First-principles data

polar dissociation of an isolated CoCl2(OH2) molecule to CoCl2⁻ and H2O⁺ by electron impact by CCSD(T)//ωB97X-D3(BJ) (remark: not checked against measurements) → thermochemical threshold E_th(0 K) 10.78 eV
ion-pair dissociation of gaseous Ni(OH) into Ni⁺ and OH⁻ by electron impact by ωB97M-V//ωB97X-D3(BJ) (remark: not checked against measurements; the double hybrid and the other functionals disagree) → thermochemical threshold E_th(0 K) 9.24 eV
dissociative attachment process e + GeH(OH)2 → H⁻ + Ge(OH)2 in the gas phase by ωB97M-V//ωB97X-D3(BJ) (remark: not checked against measurements) → thermochemical threshold E_th(0 K) 0.24 eV
gas-phase dissociative ionization e⁻ + CuF(dmap) → Cu(dmap) + F⁺ + 2 e⁻, dmap: 1-dimethylamino-2-propoxo by r2SCAN-D4//ωB97X-D3(BJ) (remark: not checked against measurements; the double hybrid and the other functionals disagree) → thermochemical threshold E_th(0 K) 22.41 eV